{"compound": "rhombohedral SmScP2", "space_group": "R-3m", "system": "constrained to the LaScP2 lattice", "method": "r²SCAN", "N(E) within ~0.2 eV of EF [states/eV per atom]": 0.761, "average Fermi velocity [10⁵ m/s]": 1.711, "spin polarization ratio near the Fermi energy [%]": 78.86, "max. atomic spin moment ms [Bohr magnetons]": 5.083}
{"compound": "CsCl-type HfRu", "system": "ε = +3% along [111], all other strain components zero", "method": "r²SCAN", "N(E) within ~0.2 eV of EF [states/eV per atom]": 0.184, "average Fermi velocity [10⁵ m/s]": 7.246, "strain energy [meV atom⁻¹]": 13.82, "stress along the uniaxial loading direction (positive for tension) [GPa]": 8.805}
{"compound": "tetragonal LaFeGe3", "space_group": "I4mm", "method": "optB88-vdW", "N(E) within ~0.2 eV of EF [states/eV per atom]": 0.542}
{"compound": "rhombohedral KAgCl3", "space_group": "R-3c", "system": "+1.6% isotropic strain within the (0001) plane", "method": "HSE", "remark": "doubtful: the run may have ended in a false, metastable or unconverged electronic or spin state", "N(E) within ~0.2 eV of EF [states/eV per atom]": 0.225}
{"compound": "tetragonal ThSe2", "space_group": "P4/nmm", "method": "GGA-PBEsol", "N(E) within ~0.2 eV of EF [states/eV per atom]": 0.223}
{"compound": "cubic YAgCuSn", "space_group": "F-43m", "method": "DFT-LDA", "N(E) within ~0.2 eV of EF [states/eV per atom]": 0.286}
{"compound": "orthorhombic VRh", "space_group": "Cmmm", "system": "-2% isotropic strain within the (001) plane", "method": "MGGAC", "N(E) within ~0.2 eV of EF [states/eV per atom]": 0.506, "average Fermi velocity [10⁵ m/s]": 3.355}
{"compound": "rhombohedral AgMnSe2", "space_group": "R3m", "method": "DFT-LDA", "remark": "doubtful: it relaxed to a cell whose proportions differ from the given one's by over 8%", "N(E) within ~0.2 eV of EF [states/eV per atom]": 0.522, "average Fermi velocity [10⁵ m/s]": 2.722, "spin polarization ratio near the Fermi energy [%]": -37.41, "max. atomic spin moment ms [Bohr magnetons]": 2.119, "E_MCA (positive: easy axis, negative: easy plane) [meV atom⁻¹]": -0.191, "magnetocrystalline anisotropy energy per unit volume (positive values favor an easy axis) [MJ/m³]": -1.686}
{"compound": "hexagonal LaCuPb", "space_group": "P6_3mc", "method": "OFR2", "N(E) within ~0.2 eV of EF [states/eV per atom]": 0.184}
{"compound": "tetragonal Rh8Ge", "space_group": "I4/mmm", "method": "r²SCAN", "N(E) within ~0.2 eV of EF [states/eV per atom]": 1.431}
{"compound": "rhombohedral Ag2CuAl4", "space_group": "R3m", "system": "-2% isotropic strain within the (0001) plane", "method": "HSE", "remark": "doubtful", "N(E) within ~0.2 eV of EF [states/eV per atom]": 0.245}
{"compound": "orthorhombic Mn2CoNi", "space_group": "Cmmm", "method": "GGA-PBEsol", "N(E) within ~0.2 eV of EF [states/eV per atom]": 1.325, "average Fermi velocity [10⁵ m/s]": 2.643, "spin polarization ratio near the Fermi energy [%]": 37.00, "max. atomic spin moment ms [Bohr magnetons]": 1.061, "E_MCA (positive: easy axis, negative: easy plane) [meV atom⁻¹]": 0.024, "magnetocrystalline anisotropy energy per unit volume (positive values favor an easy axis) [MJ/m³]": 0.379}
{"compound": "B2 CoGa", "space_group": "Pm-3m", "system": "+1.5% biaxial strain in the (111) plane, other dimensions held", "method": "HSE", "N(E) within ~0.2 eV of EF [states/eV per atom]": 0.280, "average Fermi velocity [10⁵ m/s]": 3.560, "strain energy [meV atom⁻¹]": 7.225, "average in-plane stress (σxx + σyy)/2 (tensile > 0) [GPa]": 6.501}
{"compound": "MgPt2Ga", "space_group": "Fm-3m", "method": "HSE", "N(E) within ~0.2 eV of EF [states/eV per atom]": 0.357, "average Fermi velocity [10⁵ m/s]": 9.833}
{"compound": "orthorhombic Co2S", "space_group": "Cmcm", "system": "at 8 GPa", "method": "r2SCAN+D3(BJ)", "N(E) within ~0.2 eV of EF [states/eV per atom]": 0.795}
{"compound": "Ti6PtIn", "space_group": "Pm-3", "system": "at 3 GPa", "method": "HSE", "N(E) within ~0.2 eV of EF [states/eV per atom]": 0.597}
{"compound": "ZnNbF6", "space_group": "Fm-3m", "method": "TM", "remark": "doubtful: the average over energy may be far from the value at the Fermi level itself, and can even change the other way", "N(E) within ~0.2 eV of EF [states/eV per atom]": 1.837}
{"compound": "tetragonal LuAg4", "space_group": "I4/m", "method": "r²SCAN", "N(E) within ~0.2 eV of EF [states/eV per atom]": 0.308, "Hill shear modulus [GPa]": 33.83, "E_VRH [GPa]": 91.00, "second-order elastic constant C11 [GPa]": 128.6, "second-order elastic constant C12 [GPa]": 75.51, "second-order elastic constant C13 [GPa]": 88.74}
{"compound": "rhombohedral Hf2ReMn3", "space_group": "R-3m", "method": "optB86b-vdW", "N(E) within ~0.2 eV of EF [states/eV per atom]": 0.840, "spin polarization ratio near the Fermi energy [%]": 28.30, "max. atomic spin moment ms [Bohr magnetons]": 1.182}
{"compound": "orthorhombic MnFe3PdNi5", "space_group": "Pmm2", "method": "DFT-LDA", "N(E) within ~0.2 eV of EF [states/eV per atom]": 1.188, "spin polarization ratio near the Fermi energy [%]": -2.32, "max. atomic spin moment ms [Bohr magnetons]": 2.555}
{"compound": "tetragonal Sc3Pd2Hg", "space_group": "P4/mmm", "method": "HSE", "N(E) within ~0.2 eV of EF [states/eV per atom]": 0.484}
{"compound": "CrRh4", "space_group": "I4/m", "system": "-1% biaxial strain in the (001) plane", "method": "r²SCAN", "N(E) within ~0.2 eV of EF [states/eV per atom]": 0.934, "spin polarization ratio near the Fermi energy [%]": 25.68, "max. atomic spin moment ms [Bohr magnetons]": 2.882, "strain energy [meV atom⁻¹]": 3.478, "average in-plane stress (σxx + σyy)/2 (tensile > 0) [GPa]": -3.951}
{"compound": "orthorhombic MgLu3Rh3Zn2", "space_group": "Amm2", "system": "constrained to the MgY3Rh3Zn2 lattice", "method": "GGA-PBEsol", "N(E) within ~0.2 eV of EF [states/eV per atom]": 0.509}
{"compound": "MoTaSe4", "space_group": "C2/m", "method": "r2SCAN+rVV10", "N(E) within ~0.2 eV of EF [states/eV per atom]": 0.513}
{"compound": "tetragonal Mn2CoGa", "space_group": "P4/mmm", "method": "GGA-PBEsol", "remark": "doubtful", "N(E) within ~0.2 eV of EF [states/eV per atom]": 0.655, "E_MCA (positive: easy axis, negative: easy plane) [meV atom⁻¹]": 0.051, "magnetocrystalline anisotropy energy per unit volume (positive values favor an easy axis) [MJ/m³]": 0.669}
{"compound": "tetragonal Ta2B", "space_group": "I4/mcm", "system": "under uniaxial strain of +3% in the [100] direction", "method": "r²SCAN", "N(E) within ~0.2 eV of EF [states/eV per atom]": 0.445, "strain energy [meV atom⁻¹]": 16.63, "stress along the uniaxial loading direction (positive for tension) [GPa]": 12.74}
{"compound": "tetragonal Sr2Pd3MgBi4", "space_group": "P-4m2", "method": "LDA+SOC", "remark": "doubtful", "N(E) within ~0.2 eV of EF [states/eV per atom]": 0.359}
{"compound": "orthorhombic RuCo2GeSi2", "space_group": "Amm2", "system": "under uniaxial strain of +2% in the [001] direction", "method": "HSE", "N(E) within ~0.2 eV of EF [states/eV per atom]": 0.195, "spin polarization ratio near the Fermi energy [%]": 18.06, "max. atomic spin moment ms [Bohr magnetons]": 1.248}
{"compound": "rhombohedral Mo3W3Si2", "space_group": "R32", "method": "GGA-PBEsol", "N(E) within ~0.2 eV of EF [states/eV per atom]": 0.452}
{"compound": "tetragonal CrPt6Al", "space_group": "P4/mmm", "method": "OFR2", "N(E) within ~0.2 eV of EF [states/eV per atom]": 1.057, "spin polarization ratio near the Fermi energy [%]": 43.23, "max. atomic spin moment ms [Bohr magnetons]": 2.852}
{"compound": "tetragonal Mn4FeAl5", "space_group": "P4/mmm", "method": "r²SCAN", "remark": "doubtful: it relaxed to a cell whose proportions differ from the given one's by over 8%", "N(E) within ~0.2 eV of EF [states/eV per atom]": 0.487, "spin polarization ratio near the Fermi energy [%]": -40.06, "max. atomic spin moment ms [Bohr magnetons]": 2.828}
{"compound": "tetragonal Sc4BAs2", "space_group": "I4/mmm", "system": "constrained to the Sc4BSb2 lattice", "method": "GGA-PBEsol", "N(E) within ~0.2 eV of EF [states/eV per atom]": 0.726}